r²SCAN+rVV10 run on otherwise H-covered Si(001)-2×1 with rebonded SB steps, reaction H2S(g) → SH* + H* (dissociative adsorption) at two neighbouring rebonded atoms at a step's foot (bare Si and bare Si), 4.73 nm² cell (remark: the saddle may be that of another motion) finished: R(S-Si) in the transition-state geometry, new bond = 2.41 Å, R(H-Si) in the transition-state geometry, new bond = 3.45 Å, transition-state interatomic distance of the S–H bond broken in the reaction = 1.35 Å, lower-bound estimate of the transition structure's imaginary frequency = 184 cm-1